Calculated properties

| Crystal | System | Theory | Shortest V–H distance [angstrom] |
|---|---|---|---|
| gaseous VH4⁺ | triplet, rearranged, cation of: vanadium tetrahydride | ωB97X-D3(BJ) | 1.790 |